Calculated properties

r²SCAN+rVV10 on r²SCAN geometries predicts that (001) cleavage through a layer of substitutional C on Si sites in molybdenum disilicide [I4/mmm, tetragonal] (C11b structure, 2.44 C per nm² or 1 per 4 primitive cells of the plane, charge-neutral cell, cleaved between atomic planes 1.33 Å apart, Si-terminated on both sides) (remark: not checked against measurements) has a W_sep(with C) − W_sep(pure) per C atom for rigid cleavage of -1.94 eV, a σ_max of the rigid traction–separation curve (estimated at the r²SCAN peak position) of 32.1 GPa and an estimated change in peak cohesive stress (σ_max − σ_max,pure)/σ_max,pure at the r2SCAN peak-traction opening of -11.6 %.